DFT results

hydrogen interstitial defect in amorphous In-Ga-Mg oxide of metal composition In:Ga:Mg = 1:1:1, charge: 0, H–Mg bonds: 2.31 Å and 2.39 Å, nearest O to H: 2.13 Å | r²SCAN (remark: a learned potential made the glass) | QB(H) -0.13 e